Calculated properties

C28H28Cl6Fe2N4O2S2 (P-1) | r2SCAN+rVV10 | nearest neighbours (N–H) 1.02 Å | nearest neighbours (H–C) 1.08 Å | nearest neighbours (C–O) 1.23 Å | nearest neighbours (N–C) 1.33 Å | nearest neighbours (C–C) 1.42 Å | nearest neighbours (C–S) 1.68 Å
Co2Pt (Pnma) | r²SCAN | nearest neighbours (Co–Co) 2.49 Å | nearest neighbours (Co–Pt) 2.53 Å
W2Co3Ni3 (R32) | r²SCAN | nearest neighbours (Co–Ni) 2.30 Å | nearest neighbours (W–Co) 2.50 Å
NdIr2B2 (Fddd) | r²SCAN | nearest neighbours (Ir–B) 2.08 Å | nearest neighbours (Nd–B) 3.01 Å
C13H11N3O3 (Pc) | r2SCAN+rVV10 | nearest neighbours (H–O) 0.99 Å | nearest neighbours (H–N) 1.03 Å | nearest neighbours (C–H) 1.08 Å | nearest neighbours (O–N) 1.24 Å | nearest neighbours (C–N) 1.29 Å | nearest neighbours (C–O) 1.34 Å
nickel formate dihydrate (P2_1/c) | r2SCAN+U+rVV10 | nearest neighbours (H–O) 0.98 Å | nearest neighbours (H–C) 1.10 Å | nearest neighbours (C–O) 1.26 Å | nearest neighbours (Ni–O) 2.02 Å
FrNi(SeO4)2 (P-1) | r2SCAN+U | nearest neighbours (Se–O) 1.63 Å | nearest neighbours (Ni–O) 1.90 Å | nearest neighbours (Fr–O) 3.16 Å
ZrS2IBr (P-1) | r2SCAN+rVV10 | nearest neighbours (S–S) 2.06 Å | nearest neighbours (Zr–S) 2.59 Å | nearest neighbours (Zr–Br) 2.71 Å | nearest neighbours (Zr–I) 2.95 Å
InNp2F8 (C2/m) | r2SCAN+U | nearest neighbours (Np–F) 2.32 Å | nearest neighbours (In–F) 2.88 Å
Y2Mo3O12 (C2/c) | r²SCAN | nearest neighbours (Mo–O) 1.74 Å | nearest neighbours (Y–O) 2.32 Å
K3YPu2Se6 (C2/m) | r2SCAN+rVV10 | nearest neighbours (Y–Se) 2.89 Å | nearest neighbours (Pu–Se) 2.94 Å | nearest neighbours (K–Se) 3.27 Å
Np2ONS (P3m1) | r²SCAN | nearest neighbours (Np–O) 2.28 Å | nearest neighbours (Np–N) 2.30 Å | nearest neighbours (Np–S) 2.92 Å